Calculated properties

When the reaction O-H* + MoO2Cl2 → O-MoO2Cl* + HCl at a full inhibitor layer of hexamethyldisilazane (bound by SiMe3(NHSiMe3) + H* → SiC3H9* + SiC3H11N; 2.8 per nm²), less one molecule per cell, on amorphous SiO2 with 4.1 OH per nm² (1.45 nm² cell) is calculated with r2SCAN+rVV10 (remark: one patch of a glass that a learned potential made; the slab has a lower form), the Bader charge on the reacting O atom in the transition state is -1.40 e, the Bader charge on the reacting H atom in the transition state is 0.52 e, the Bader charge on the reacting Mo atom in the transition state is 2.56 e and the Bader charge on the reacting Cl atom in the transition state is -0.57 e.
We ran r2SCAN+rVV10 on the reaction Ru(chd)(CO)3 → Ru(chd)(CO)2* + CO (Ru(chd)(CO)3 = tricarbonyl(1,3-cyclohexadiene)ruthenium) on amorphous HfO$_{2}$ with 6.7×10¹⁴ OH/cm² (1.19 nm² cell) (remark: one patch of a glass that a learned potential made) and found that its Bader charge on the reacting O atom in the transition state is -1.33 e, its Bader charge on the reacting Ru atom in the transition state is 0.81 e and its Bader charge on the reacting C atom in the transition state is 1.00 e.
We ran r2SCAN+rVV10 on the reaction O-[C3H9Si]* + HfCl4 → O-HfCl3* + [C3H9Si]Cl at a full inhibitor layer of (dimethylamino)trimethylsilane (bound by SiMe3(NMe2) + H* → SiC3H9* + C2H7N; 2.7 per nm²) on amorphous Al$_{2}$O$_{3}$ with 7.2×10¹⁴ OH/cm² (1.11 nm² cell) (remark: one patch of a glass that a learned potential made; the slab has a lower form) and found that its Bader charge on the reacting O atom in the transition state is -1.55 e, its Bader charge on the reacting Si atom in the transition state is 2.93 e, its Bader charge on the reacting Hf atom in the transition state is 2.49 e and its Bader charge on the reacting Cl atom in the transition state is -0.68 e.